DFT results

rocksalt-structured AlN with substitutional In at a cation fraction of 4.17%, zero external stress, random alloy modelled by one Al₄₆In₂N₄₈ SQS | r2SCAN+rVV10 (remark: not checked against measurements) | lattice parameter a: 4.068 Å
gas-phase ligand-exchange reaction TaBr₅ + SiH₂Cl₂ → TaHBr₄ + SiHBrCl₂ | transition-state theory with Eckart tunneling on ωB97M-V//ωB97X-D3(BJ) (remark: not checked against measurements) | high-pressure-limit log₁₀(reaction efficiency per collision) at 100 °C: -15.1 | high-pressure-limit log₁₀(reaction efficiency per collision) at 200 °C: -13.2 | high-pressure-limit log₁₀(reaction efficiency per collision) at 300 °C: -11.9 | high-pressure-limit log₁₀(reaction efficiency per collision) at 400 °C: -11.0
IGZO (space group P2/m), Os_Ga, ordered-cation model, ground-state structure for each q | r²SCAN (remark: not checked against measurements) | defect relaxation volume in charge state +2 at E_F = E_VBM: 10.7 Å³ | relaxation volume at charge +2, Fermi level at the bottom of the conduction band: 17.0 Å³
Cu2O(100) with 5.6 bridging OH per nm² (a model of copper's native oxide), reaction Hacac → acac* + H* (by O-H scission; Hacac = acetylacetone (enol)), 1.43 nm² cell | optB88-vdW//r2SCAN+rVV10 (remark: r2SCAN+rVV10 missed its lab check on barriers) | transition-state energy relative to the adsorbed state: 0.81 eV | ΔE‡ relative to the separated reactants: -0.11 eV
wurtzite AlN co-doped with Ca on 2.08% of cation sites and O on 2.08% of anion sites, cell and ions relaxed to zero stress, one Al₄₇CaN₄₇O SQS cell, single ferroelectric domain | LDA (remark: not checked against measurements) | elastic stiffness constant C11: 382 GPa | elastic stiffness constant C12: 144 GPa | elastic stiffness constant C13: 114 GPa | elastic stiffness constant C33: 352 GPa | elastic stiffness constant C44: 111 GPa
hydroxylated (1̄11) surface of monoclinic HfO₂ with 2.3 terminal and 2.3 bridging OH groups per nm², surface O atom (bonded to 2 Hf, and to Al of the adsorbate; accepting an H bond from O; 0.6 Å below the adsorbate-free surface's top heavy atom) beside intact adsorbed AlEt3, 0.76 nm⁻² coverage | HSE06 ΔSCF on r2SCAN+rVV10 geometries (remark: its lab check passed, but had no case like this; a bond of the surface opens) | O 1s XPS peak position on a binding-energy scale zeroed at the adsorbate-free surface's vacuum level and calibrated with one measured line: 535.28 eV | ΔE_B(O 1s) relative to the substrate line: 0.09 eV
clean (111) facet of Cu, reaction [C2F3O2]* + Ru(tmm)(CO)3 → [C2F3O2]Ru(tmm)(CO)2* + CO (Ru(tmm)(CO)3 = tricarbonyl(trimethylenemethane)ruthenium) at a full inhibitor layer of CF3COOH (bound by CF3COOH → C2O2F3* + ½ H2; 6.1 per nm²), cell footprint 1.48 nm² | optB88-vdW//r2SCAN+rVV10 (remark: not checked against measurements; a higher saddle may lie on the way; a spectator ligand has slipped on or left its metal) | ΔE‡ relative to the separated reactants: 2.07 eV | transition-state energy relative to the adsorbed state: 2.51 eV
B31 nickel monosilicide, Nb_Ni-V_Ni complex, lowest-energy state along the hop path | r²SCAN (remark: a rival form or path lies close; not checked against measurements) | lowest principal elastic dipole moment (positive sign: defect expands the lattice): 3.3 eV | second-largest principal component of the elastic dipole tensor (positive if the defect expands the lattice): 6.5 eV | largest eigenvalue of the defect force-dipole tensor (positive when the defect expands the lattice): 11.3 eV
gaseous WI2, name: tungsten diiodide | r2SCAN-D4//ωB97X-D3(BJ) (remark: not checked against measurements) | IP_vert: 7.62 eV | IP_ad: 7.58 eV | adiabatic electron affinity (AEA): 2.30 eV
α-cristobalite SiO₂(101) with a surface F concentration of 4.9 × 10¹⁴ atoms/cm², etch step (*O)3SiF + CH3F(g) → (*O)2SiF2 + *OCH3 (CH3F breaking the Si-O back bond), computational cell spanning 1.63 nm² in the surface plane | rev-vdW-DF2//r2SCAN+rVV10 (remark: r2SCAN+rVV10 missed its lab check on barriers) | ΔE‡ relative to the adsorbed reactants: 2.54 eV | saddle-point energy relative to the separated-reactant asymptote: 2.29 eV | reverse activation energy: 2.04 eV | effective barrier (largest energy rise from an earlier to a later state along the pathway): 2.54 eV
first transition state in the aqueous cleavage of the Si-O bond of Si(CH3)3-OSiH3 (a cluster model of a low-k organosilicate) by NH2O⁻, 3 further explicit waters, etchant at 1 mol/L, associative path; at this point: Si-O forms | ωB97M-V/SMD//B3LYP-D4 | Wiberg bond order between the central Si and the leaving O: 0.59 | IAO-derived charge of the silicon center: 1.53 e | IAO charge on the leaving O: -1.03 e | Wiberg index for the partially formed Si-O bond: 0.17
glassy GeO₂, reaction Ge-O + H2O → Ge-OH + H-O of one molecule with one Ge-O bond, at one 1.77 Å bond picked for a low transition state and for a low product, with the attacked Ge bonded to 4 O, and the leaving O to 2 Ge at an angle of 114° to the bond, with the molecule beside it, before it reacts | r2SCAN+rVV10 (remark: a learned potential made the glass) | separation between the Ge under attack and the departing O: 1.84 Å | r(Ge_attacked–O_molecule): 1.98 Å | distance of the transferred hydrogen atom from the molecule's oxygen atom: 0.98 Å | separation between the departing oxygen and the hydrogen being transferred: 2.25 Å
amorphous oxide of In and Zn in the atomic ratio 1:5, O atom (bonded to 4 Zn; to 5 Zn without the defect; 2.55 Å from the defect) at an O vacancy (charge +2; the missing O was bonded to 4 Zn; nearest metals Zn at 2.1 Å, Zn at 2.5 Å, Zn at 2.6 Å, Zn at 2.7 Å and Zn at 3.7 Å) | HSE06 on r2SCAN geometries (remark: such values missed their lab check; a learned potential made the glass; includes a lasting rearrangement of the glass) | ¹⁷O quadrupole coupling C_Q (eQV_zz/h): 4.11 MHz
molybdenum phosphide (space group P6̄m2), free-standing 0.76 nm diameter [0001] nanowire, 10 atoms per unit cell, composition Mo₅P₅, T = 300 K, transport along the wire axis | PBEsol + non-self-consistent spin-orbit coupling on rescaled r2SCAN geometries (remark: not checked against measurements; functionals differ widely on its moments; run without spin, though it may be magnetic) | ballistic conductance G_b with E_F shifted by -0.2 eV: 3.85 G₀ | ballistic conductance G_b with E_F shifted by -0.1 eV: 3.48 G₀ | ballistic conductance G_b with E_F shifted by +0.1 eV: 2.48 G₀ | ballistic conductance G_b with E_F shifted by +0.2 eV: 2.56 G₀
(Mg, Zr)-codoped AlN in the rocksalt structure (8.33% and 8.33% of cation sites, respectively), zero external stress, random alloy modelled by one Al₄₀Mg₄Zr₄N₄₈ SQS | HSE06 on r2SCAN+rVV10 geometries (remark: the same calculation in r2SCAN+rVV10 missed its lab check) | energy above the wurtzite phase: 218.1 meV per formula unit
interstitial B at the coincidence interface of Al₃Sc(111) with O-terminated α-quartz SiO₂(0001), 1 solute per 0.87 nm², 3:4 surface unit cell match, twist angle 30°, SiO₂ strain 1.7% and 1.7% | RPBE (remark: not checked against measurements; an idealized interface, with no sites tried inside the SiO2; the partner has distorted; a lower structure may exist) | ground-state-site segregation energy from an interstitial site in bulk Al₃Sc (negative if energetically favourable): -1.55 eV
aqueous [Ru(C3H4N2)(H2O)5]²⁺, octahedral, singlet, ligand bound by 1 ring N, protonated at ring N; ligand, in any protonation state: pyrazole | B3LYP-D4/C-PCM with no outer waters | d(O–H) of the most positively charged hydrogen: 0.972 Å | zero-point vibrational energy (ZPVE): 525.9 kJ mol⁻¹ | CN_Ru: 6
a-Si₃N₄ surface bearing 4.3 NH₂ groups and 4.3 NH groups per nm², reaction N-H* + SiMe2(nOct)(NMe2) → N-SiMe2(nOct)* + HNMe2 (SiMe2(nOct)(NMe2) = (dimethylamino)dimethyl(octyl)silane), 2.33 nm² supercell, gas pressure 10 Pa | transition-state theory on optB88-vdW//r2SCAN+rVV10 (remark: r2SCAN+rVV10 missed its lab check on sticking probabilities; its edge-sharing tetrahedra may be unusually reactive; one patch of a glass that a learned potential made; the slab has a lower form) | Arrhenius activation energy for reaction from the adsorbed state (250 °C): 1.45 eV | log10 of the forward rate constant from the adsorbed state (s⁻¹) at 250 °C: -2.7 | base-10 logarithm of the reverse rate coefficient in s⁻¹ at 250 °C: -4.9 | log10 of the reactive sticking coefficient at 250 °C: -11.0
third transition state for cleavage of the Mo–O bond in the MoO₃ cluster model MoO₂(OH)-OMoO₂OH by HF₂⁻ in aqueous solution, 3 further explicit waters, etchant at 1 mol/L, a path on which the metal first binds the new group; at this point: Mo-O breaks | B3LYP-D4/C-PCM | r(Mo–O_leaving): 3.535 Å | absolute value of the imaginary frequency: 42 cm-1
polar o-phase of HfO₂ (space group Pca2_1) doped with W at 6.25% of cation sites and charge-balanced by vacancies on 3.12% of cation sites, zero external stress, random alloy modelled by one Hf₂₉W₂O₆₄ SQS | r²SCAN (remark: not checked against measurements) | lattice parameter a: 5.255 Å | lattice constant b: 5.012 Å | cell parameter c: 5.049 Å
In interstitial in a-Ti₄₂C₁₇N₄₁, relaxed from the largest voids, site-averaged | r²SCAN (remark: a learned potential made the glass) | Bader partial charge of indium at the transition state of the lowest-activation-energy hop: 0.96 e | volume of the Bader basin of In at the easiest hop's saddle: 18.1 Å³ | In magnetic moment at the saddle point of the easiest hop: 0.0 μB | nearest-neighbor distance of In at the saddle point of the lowest-barrier hop: 2.16 Å
surface reaction SiCl₂OCH(CH₂N(CH₃)₂)(CH₃)(ads) → SiClOCH(CH₂N(CH₃)₂)(CH₃)(ads) + Cl(ads) on NiSi₂(111) with Si termination | harmonic transition-state theory on RPBE//rev-vdW-DF2 | log10 of the forward rate constant in s⁻¹ at 200 °C: 4.4 | log10 of the forward rate constant in s⁻¹ at 300 °C: 6.0 | log10 of the forward rate constant in s⁻¹ at 400 °C: 7.1 | base-10 logarithm of the per-site reverse rate constant in s⁻¹ at 300 °C and unit coverages: 7.9
reaction Al(CH3CH(CH2)CH3)2(CH3O)* → Al(CH3CH(CH2)CH3)2* + CH3O* on Al-terminated Al3Ta(110) | harmonic transition-state theory on rev-vdW-DF2 (remark: this method missed its lab check on barriers; a bond is so stretched that an adsorbate may be little more than its pieces) | log10 of the forward rate constant in s⁻¹ at 200 °C: 3.9 | log10 of the forward rate constant in s⁻¹ at 300 °C: 5.4 | log10 of the forward rate constant in s⁻¹ at 400 °C: 6.5
non-crystalline In–Ga–Zn oxide with [In]:[Ga]:[Zn] = 2:1:1, O atom (bonded to 1 In, 1 Ga and 1 Zn; 2.69 Å from the defect) at interstitial H (charge +1; as a hydroxyl; nearest metals Zn at 2.4 Å, In at 2.6 Å, Zn at 2.6 Å, Ga at 2.7 Å and In at 2.8 Å) | r²SCAN (remark: such values missed their lab check; a learned potential made the glass; includes a lasting rearrangement of the glass) | ¹⁷O quadrupole coupling C_Q (eQV_zz/h): 5.54 MHz | EFG asymmetry parameter η: 0.20
RuAl film grown by thermal ALD from successive Ru₃(CO)₁₂, Al(CH₃)₂Cl and H₂ exposures, in that order, on Al-terminated RuAl(100), doses: 10 Pa for 2 s then 100 Pa for 10 s then 100 Pa for 10 s, with 5 s purges | a mean-field microkinetic model on RPBE//rev-vdW-DF2 (worse than guessing on published processes) (remark: this model missed its lab check; growth from the precursor alone may be false; the model has no sink for the precursor's carbon, so any that stays limits growth; no growth of RuAl, with solid C favoured; that may be false, as this functional puts deposition too far uphill) | net Al deposition per ALD cycle at 100 °C: 0.00 atoms/nm² | net Ru deposition per ALD cycle at 100 °C: 0.00 atoms/nm² | net Al deposition per ALD cycle at 200 °C: 0.00 atoms/nm² | net Ru deposition per ALD cycle at 200 °C: 0.00 atoms/nm²
MgAg₂In (space group Fm3̄m) | r2SCAN+SOC (remark: not checked against measurements; the lattice has imaginary phonons at 295 K in one or more functionals) | (ħω_p)²: 58.7 eV²
gas-phase F-loss channel [IF₅]⁺ → [IF₄]⁺ + F | ωB97M-V//ωB97X-D3(BJ) (remark: not checked against measurements) | E_diss at 0 K: 0.82 eV
pair of neutral Mn and Ni atoms in vacuum, collision: head-on, energy: CM frame, electronic state: lowest found | scalar-relativistic ωB97M-V (remark: not checked against measurements) | minimum internuclear distance at a collision energy of 1000 eV: 0.519 Å | minimum internuclear distance at a collision energy of 3000 eV: 0.3648 Å
clean (110) facet of W, reaction MoCl5 → MoCl4* + Cl* at a full inhibitor layer of 1,3-dimethylimidazol-2-ylidene (bound by IMe → C5H7N2* + ½ H2; 3.4 per nm²), less one molecule per cell,, cell footprint 1.48 nm² | r2SCAN+rVV10 (remark: an unconfirmed saddle) | Bader partial charge on the reacting Mo atom in the transition-state structure: 0.95 e | Bader partial charge on the reacting Cl atom in the transition-state structure: -0.65 e
an isolated pair of neutral Se and Ag atoms, lowest electronic state found, head-on collision, by centre-of-mass energy | scalar-relativistic LDA (remark: not checked against measurements) | minimum internuclear distance at a collision energy of 1 eV: 1.791 Å | minimum internuclear distance at a collision energy of 3 eV: 1.716 Å | minimum internuclear distance at a collision energy of 10 eV: 1.562 Å | minimum internuclear distance at a collision energy of 30 eV: 1.361 Å | minimum internuclear distance at a collision energy of 100 eV: 1.115 Å | minimum internuclear distance at a collision energy of 300 eV: 0.891 Å
the gas-phase dissociative ionization e⁻ + SnCp2 → SnCp + Cp⁺ + 2 e⁻ | B2GP-PLYP-D3(BJ)//ωB97X-D3(BJ) (remark: not checked against measurements) | thermochemical threshold at 0 K: 11.07 eV
polar orthorhombic (Pca21) ZrO2 with Sb on 18.8% of the cation sites and compensating vacancies on 4.69% of the O sites, stress-free, one quasi-random Zr26Sb6O61 cell, single domain, axis 1 the long one and 3 along the polarization as counted from fluorite | r²SCAN (remark: not checked against measurements) | e33 piezoelectric coefficient: -0.85 C/m2 | e31 piezoelectric coefficient: -1.83 C/m2 | e32 piezoelectric coefficient: -1.29 C/m2 | e15 piezoelectric coefficient: -0.50 C/m2 | e24 piezoelectric coefficient: 0.45 C/m2